P_Si substitution at the coincidence-site-lattice interface between tetragonal MoSi2(110) and a graphene bilayer, one solute atom per 0.71 nm², matched at 4:13 surface cells, rotated by 13.9°, graphene strained by 2.1% and 1.8%; rev-vdW-DF2 (remark: not checked against measurements; an idealized interface, with no sites tried inside the graphene); lowest segregation energy, referenced to a substitutional site in bulk MoSi2 (negative values favour segregation): -0.39 eV
B substituting for Si at the coincidence interface of tetragonal MoSi2(110) with N-terminated WC-type TaN(0001), one solute atom per 0.71 nm², matched at 4:9 surface cells, rotated by 0.1°, TaN strained by 2.8% and 2.5%; DFT-PBEsol (remark: not checked against measurements; an idealized interface, with no sites tried inside the TaN); lowest segregation energy, referenced to a substitutional site in bulk MoSi2 (negative values favour segregation): -0.87 eV